We ran DFT-r2SCAN on Pca2₁ HfO2 with Ce on 6.25% of cation sites, the dopants filling neighbouring cation planes one after another along b (fully relaxed Hf30Ce2O64 supercell) (remark: not checked against measurements) and found that its computed band gap (counting any defect levels) is 2.37 eV. We ran scalar-relativistic r2SCAN on a pair of neutral Ag and Cd atoms in vacuum (state: lowest found, ratio: interaction energy / unscreened nuclear repulsion energy) (remark: not checked against measurements) and found that its screening function of the repulsive pair potential at 1.4 Å is 0.00203, its screening function of the repulsive pair potential at 1.5 Å is 0.00140, its screening function of the repulsive pair potential at 1.6 Å is 0.000950, its screening function of the repulsive pair potential at 1.8 Å is 0.000412, its screening function of the repulsive pair potential at 2 Å is 0.000150 and its screening function of the repulsive pair potential at 2.2 Å is 2.62e-05. We ran RPBE on Cl substituting for Ni at the Σ5 (210)[001] symmetric tilt grain boundary in fluorite NiSi2 (one solute atom per 1.30 nm²) (remark: not checked against measurements; the solute relaxes over 1 Å off that site) and found that its min E_seg vs. substitutional solute in bulk NiSi2 (E_seg < 0: segregation favored) is -3.15 eV. We ran HSE06 on r2SCAN+rVV10 geometries on Sc_Ga–O_N pair at the 180° (10-10) domain wall in wurtzite GaN (IDB*-type inversion domain wall (zigzag), defect in the +1 charge state at (0.333, 0.667, 0) and (-0.333, 0.333, 0) of the non-polar reference cell, areal defect density 1/99 Å⁻², flat-wall migration) (remark: not checked against measurements; the path didn't fully converge; uncorrected for its images' field, which can attract the wall) and found that its highest overall energy barrier for domain-wall motion past the defect in the easier direction is 3.695 eV and its overall activation energy for the domain wall to cross the defect, harder direction is 3.712 eV.